Calculated properties

formula  case  functional  remark  overall activation energy for the domain wall to cross the defect, easier direction [eV]  overall barrier to wall passage through the defect, higher-barrier direction [eV]
Y substituting for Hf paired with an O vacancy at the 180° domain wall on (100) in polar orthorhombic (Pca2₁) HfO2  tetragonal order retained and polar layers in registry across the DW, defect charge +1, sites (0.5, 0, 0.5) and (0.25, -0.25, 0.75) of the nonpolar reference cell, O site coordination 3, 1 pair/51 Å² of DW, DW propagation by intra-tetrahedral O displacement  PBEsol on r2SCAN+rVV10 geometries  not checked against measurements; the wall slides freely from some places; the fixed cell favours places midway through a step; depends on the cell's width; a well on the path isn't counted; uncorrected for its images' field, which can attract the wall  0.805  0.945